[r²SCAN] Si in No. 227, interstitial C at the Frank partial of vacancy type, Burgers vector 1/3⟨111⟩, line along ⟨110⟩, fault plane (111), core structure: 5/7 ring, with every atom fourfold, one defect per 15.4 Å of line (remark: not checked against measurements): charge transition level ε(+1/0) in the bulk, relative to the VBM = 0.12 eV, charge transition level ε(0/-1) in the bulk, relative to the VBM = 0.69 eV
[HSE06-D3(BJ)//r2SCAN+rVV10] otherwise clean (110)-oriented GaSb surface, reaction SH* → S* + H* (decomposition of an adsorbed fragment; the group's H moves to a surface Sb atom that is three or more bonds from its site, and its S atom bonds to a surface Sb atom that is bonded to its site) at two bonded surface atoms (Ga-SH and Sb-H), 1.58 nm² surface cell (remark: not checked against measurements): reaction energy, E(products) − E(reactants) = 1.86 eV, ΔE_rxn, product at the best site found = 0.69 eV
[HSE06 on r2SCAN geometries] non-crystalline Ga-Zn oxide of metal composition Ga:Zn = 1:5, Ga atom (bonded to 4 O; 3.95 Å from the defect) at an O vacancy holding one H (charge +1; as H on metal; the missing O was bonded to 1 Ga and 3 Zn; nearest metals Zn at 1.7 Å, Zn at 2.1 Å, Zn at 2.2 Å, Ga at 3.0 Å and Zn at 3.4 Å) (remark: such values missed their lab check; a learned potential made the glass): ⁷¹Ga quadrupolar coupling constant C_Q = -18.7 MHz
[LAK on r2SCAN geometries] germanium (space group Fd-3m) with a substitutional magnesium concentration of 1.4×10²¹ atoms/cm³ (3.12 at.%), neutral dopants arranged periodically, fixed undoped r2SCAN cell, without spin-orbit interaction, Ec evaluated at L (remark: the same calculation in HSE06 missed its lab check): computed energy gap change due to doping, between the band edges of host character = -0.214 eV
[HSE] monoclinic ZrO2, interstitial carbon (C_i), N↑ − N↓ equivalent to 1 μB at q = -1 and 0 μB at q = -2, higher-lying local minimum at q = -1 (remark: one charge is never the lowest (negative U); such energies were too low in their lab check): vertical transition energy for radiative electron capture, initial charge state -1 = 0.97 eV, vertical photoionisation energy for electron release from charge state -2 = 3.16 eV
[r2SCAN+rVV10] a single W adatom on Cu(111) with Zr in a quarter of its top layer (remark: the adatom is metastable, as it's lower once it enters or rearranges the surface; the added element's arrangement is assumed): d_min(adatom–Cu) at the lowest-energy adsorption site = 2.55 angstrom, zad − z_top(clean) at the lowest-energy site = 1.35 angstrom, Bader charge at the preferred adsorption site = -0.66 e, unsigned Hirshfeld spin moment of the adatom in its ground-state adsorption site = 0.50 μB
[r2SCAN+rVV10] amorphous SiO2 with 4.1 OH per nm², band of the symmetric C-H stretch of CH3 bonded to Si (2 modes per cell) at the reacting site after the step O-H* + SiMe3(NEt2) → O-SiMe2(NEt2)* + CH4, 1.5 nm² cell (remark: such values missed their lab check in r2SCAN+rVV10; one small patch, and a learned potential made the glass; the product may have lower forms): intensity-weighted band center in the harmonic approximation = 3019 cm^-1, anharmonic frequency (Morse estimate) = 2892 cm^-1, ω_harm (D in place of H) = 2170 cm^-1
[r2SCAN+rVV10//rev-vdW-DF2] HCOOH(ads) → CHOH(ads) + O(ads) on acetylacetonate-covered Ir(211) (1.6 ligands/nm²), 1.82 nm² cell, acac: acetylacetonate (remark: the same calculation in rev-vdW-DF2 missed its lab check on clean surfaces' barriers; the layer rearranges into a lower form than its reference; the layer has a lower arrangement that the search missed; counts from the reactant's rearranged layer; the top may be too high, as its layer is in a higher form than the reactant's; the search may have missed a lower arrangement of the layer): reaction barrier measured from the adsorbed reactant = 0.80 eV
[G0W0@ωB97X-D3(BJ)//ωB97X-D3(BJ)] gaseous As4, name: tetraarsenic (remark: not checked against measurements): ionization energy of occupied level 5, counted from the highest, degenerate levels grouped = 23.2 eV
[HSE06-D3(BJ)//r2SCAN+rVV10] β-Si3N4(0001) surface with 6.0 NH2 and 6.0 NH groups per nm², etch step (*N)2(*NH)Si(NH2) + HF(g) + NH3(g) → (*N)2SiF(NH2)···*NH2 + NH3(g) (HF adding across the Si-N back bond (to *NH), with NH3 as the proton's relay), 1.50 nm² surface cell (remark: r2SCAN+rVV10 missed its lab check on barriers; a lower path may exist): transition-state energy relative to the separated reactants = 0.42 eV
[HSE06 ΔSCF] Al2O3/In0.5Ga0.5As(001) stack (cation-terminated substrate), Ga atom (bonded to 2 O at 1.85 to 1.88 Å and 2 As at 2.43 to 2.44 Å; 1.9 Å from the defect's centre; 1.0 Å into the In0.5Ga0.5As from the interface) at an O vacancy (charge 0; at the interface) in a stack (remark: atoms' shifts narrowly missed their lab check; one small model of the interface; the alloy is an ordered stand-in; includes a wider rearrangement of the stack; its carriers may lie in a trap of the stack's own; atoms move off their sites): Ga 2p core-level shift relative to the mean binding energy inside defect-free In0.5Ga0.5As = -0.63 eV
[r2SCAN + T-matrix and Boltzmann transport] wurtzite ZnO in No. 186, substitutional vanadium on the zinc site, defect conc. 1E20/cm3, q = +1, 2 unpaired e⁻, directional avg., excl. free-carrier scattering (remark: this method missed its lab check on dopants that give free carriers; leaves out scattering by the defect's spin or reorientation): lattice thermal conductivity κL at 300 K in the mass-only approximation for defect scattering = 47.3 W/(m·K)
[HSE] Si2N2O in Cmc21, Mn on Si's site, charge +1, spin 1, about C1 symmetry, nucleus: Si with 1 O at 1.61 Å and 3 N at 1.71 to 1.76 Å, 3.0 Å from the atom with the most spin, mean of 2 alike: Voronoi atomic spin population ρ = 0.007 electrons, atomic s spin population ρs (PAW sphere) = 0.002 electrons, Np↑ − Np↓ in the atom's PAW sphere = 0.004 electrons, d contribution to the site's PAW-sphere spin magnetisation = 0.002 electrons
[harmonic transition-state theory on rev-vdW-DF2] surface reaction MoOCl4* → MoCl4* + O* on silicon-terminated tetragonal MoSi2(112) precovered with 6.5 CH3/nm², surface cell area 1.24 nm² (remark: this method missed its lab check on clean surfaces' barriers; the surface itself rearranges; the layer rearranges into a higher form than its reference, and a lower one may exist; an adsorbed state may be short-lived; the layer has a lower arrangement that the search missed; the saddle has no imaginary mode on a rigid slab; may include a further rebuilding of the surface; may be too fast, as any rise to the separated fragments isn't counted): log10 kf(200 °C) in s⁻¹ = -2.8, log10 kf(300 °C) in s⁻¹ = 0.1, log10 kf(400 °C) in s⁻¹ = 2.1
[LDA] HfO2:N,H in the polar Pca21 orthorhombic phase, 1.56% N and 1.56% H anion-site substitution, Hf32O62NH periodic cell, no epitaxial constraint, relaxed lattice (remark: not checked against measurements): computed band-gap energy (counting any defect levels) = 3.87 eV
[HSE06 on r2SCAN geometries] amorphous multicomponent oxide with In, Ga and Zn cations in a mole ratio of 5:1:6, O atom (bonded to 1 In, 1 Ga and 1 Zn; 3.92 Å from the defect) at an O vacancy (charge 0; the missing O was bonded to 2 In and 2 Zn; nearest metals In at 1.7 Å, Zn at 1.7 Å, In at 2.4 Å, Zn at 2.7 Å and Zn at 3.1 Å) (remark: such values missed their lab check; a learned potential made the glass): electric quadrupole coupling constant C_Q of the O-17 nucleus = 5.24 MHz
[RPBE//r2SCAN+rVV10] β-ZrF4 (100) surface, reaction Zr(NMe3)* + 4 F* → Zr vacancy + ZrF4(NMe3)(g) at a top Zr atom (originally bonded to 6 F), 1.54 nm² surface cell (remark: not checked against measurements): desorption energy (E_des) of the etch product = 0.56 eV
[r2SCAN+rVV10 with HSE06 band edges] ordered In0.75Al0.25As in No. 215, substitutional vanadium on the aluminum site, chemically ordered alloy, growth conditions giving the lowest formation energy, Δμ(V) = -1.36 eV, Δμ(Al) = -1.22 eV with respect to elemental V and Al (remark: the defect may not keep this charge in a larger cell; not checked against measurements): E_form at the VBM (q = +2) = 1.31 eV
[r2SCAN on HSE06 geometries] A-La2O3, germanium–vacancy defect pair (GeLa–VLa), charge -1, spin 1/2, about C1 symmetry, nucleus: O with 4 La at 2.37 to 2.48 Å, 2.78 Å from the atom with the most spin (remark: this charge is never the stable one): ¹⁷O quadrupole coupling constant = -1.40 MHz, Voronoi atomic spin population ρ = 0.072 electrons
[r2SCAN on HSE06 geometries] α-Al2O3 in R-3c, Ca on Al's site next to interstitial Cu, charge +2, spin 1, about C1 symmetry, nucleus: O with 4 Al at 1.90 to 2.13 Å and 1 Cu at 1.92 Å, 1.92 Å from the atom with the most spin: Voronoi atomic spin population ρ = 0.163 electrons
[DD-r2SCAN] BN in No. 216, boron vacancy (VB), spin state with total moment 2 μB for defect charge -1 and 1 μB for defect charge -2 (remark: such values missed their lab check): vertical transition energy for radiative electron capture, initial charge state -1 = 2.89 eV, vertical photoionisation energy for electron release from charge state -2 = 3.98 eV, vertical emission energy for recombination of a valence band hole with the defect in charge state -2 = 2.70 eV, vertical photoionisation energy for hole release from charge state -1 = 3.79 eV
[HSE06 on r2SCAN+rVV10 geometries] a free-standing (001) film of 6 cation layers cut from polar orthorhombic (Pca21) HfO2, polar axis c, with 2 HF taken up on each face per 26 Å² cell, faces named by its polarization as cut (remark: not checked against measurements; the film left that phase as it relaxed, and what it became depends on the search; sensitive to the arrangement of H; the k-mesh can miss a band edge): EA (positive polar face) = 1.33 eV
[RPBE//rev-vdW-DF2] AlI3 on Al/Co-terminated CoAl(110) with 3.3 preadsorbed I atoms/nm², surface cell area 0.91 nm² (remark: the same calculation in rev-vdW-DF2 missed its lab check on clean surfaces; an adsorbate has partly split; it may split as it lands; a ligand has nearly left the adsorbed molecule): change in adsorption energy relative to the clean surface (positive = weaker binding) = 1.18 eV
[ωB97M-V/C-PCM//B3LYP-D4] NH2O⁻ attack on Si(SiH3)2(OH)-H (a cluster representing silicon) with Si–H cleavage in water, 3 added explicit waters, c(etchant) = 1 mol/L, along the associative path (remark: this method missed its lab check): Gibbs free energy barrier at 25 °C (largest rise from the reactants or any preceding minimum) = 54.6 kJ mol⁻¹, log10 of the per-bond transition state theory rate in s⁻¹ at 25 °C in 1 M etchant = 3.2
[HISS] interstitial H defect in the near-interface region of a SiO2/4H-SiC(1-100) stack, 1.8 Å into the amorphous SiO2 from interface 2, bonded to 1 O at charge +1, bonded to 1 C at charge -1, Fermi level at the VBM of 4H-SiC, against H2 molecules (remark: one site in one model; not converged with the cell's size; its depth differs with its charge; not checked against measurements): formation energy, charge state -1 = 1.26 eV
[HSE] diamond-cubic Ge in No. 227, tin-vacancy complex (SnGe–VGe), lowest-energy configuration for each charge state: lowest eigenvalue of the elastic dipole tensor in charge state -2, with the Fermi level at the VBM (positive for lattice expansion) = -21.0 eV, middle eigenvalue of the elastic dipole tensor, charge state -2, EF at the valence band maximum (positive for lattice expansion) = 0.6 eV, largest principal value of the elastic dipole tensor in charge state -2 with the Fermi level at the VBM (positive for lattice expansion) = 0.6 eV
[r2SCAN+rVV10] clean (10-10) surface of GaN, Cl atom (in AlCl2; bonded to Al) of reacted AlCl3 (split into AlCl2 (on Ga and N) and Cl (on Ga)), 1.01 nm⁻² coverage (remark: other products may be lower): chlorine–aluminum bond length = 2.14 angstrom, height along the surface normal, measured from the adsorbate-free slab's topmost heavy atom = 2.4 angstrom
[optB88-vdW//rev-vdW-DF2] reaction NiCp(NO)* → Ni(NO)* + (Cp)* on Si-terminated NiSi2(111) precovered with 7.8 Cl per nm², surface cell area 1.15 nm² (remark: the same calculation in rev-vdW-DF2 missed its lab check on clean surfaces' barriers; an adsorbed state may be short-lived; the surface itself rearranges; the layer rearranges into a higher form than its reference, and a lower one may exist; only an estimate, as no saddle converged): reaction barrier measured from the adsorbed reactant = 0.87 eV
[optB88-vdW//rev-vdW-DF2] reaction SiH4* → SiH3* + H* on Si-terminated PtSi(011) (axes b < a < c) precovered with 17.7 Pt per nm², surface cell area 1.58 nm² (remark: the same calculation in rev-vdW-DF2 missed its lab check on clean surfaces' barriers; the saddle has no imaginary mode on a rigid slab): saddle-point energy with respect to the gaseous reactant = -0.20 eV
[BEEF-vdW on rev-vdW-DF2 geometries] bare (001)-oriented monoclinic WO3 surface, ordered monolayer of the thiol C11H25NS (R-SH → RS* + H*, R = 11-aminoundecyl, H* on a surface anion), areal density 3.69 nm⁻², 2-molecule supercell (remark: not checked against measurements; protons moved, so the layer isn't quite the equation's product): grafting energy per molecule from the vapour onto the ungrafted surface (favourable when negative) = -1.31 eV
[HSE06//r2SCAN+rVV10] HBr-covered 4H-SiC(11-20) (7.5 HBr per nm², starting from the bare surface), 1.07 nm² surface cell (remark: r2SCAN+rVV10 missed its lab check on level shifts): energy of the highest occupied electronic state in the slab's upper half, with the vacuum level at zero = -6.92 eV, LUMO level of the upper half of the slab relative to vacuum = -3.19 eV
[rev-vdW-DF2//r2SCAN+rVV10] Ru(0001) + 1.0 I nm⁻² (terrace), etch step *Ru + *I → RuI(g) (the Ru is an adatom, and takes I from the terrace), 1.01 nm² surface cell (remark: not checked against measurements; its electronic state is in doubt; the products lie above the transition state; the saddle covers only part of the step): activation energy = 0.17 eV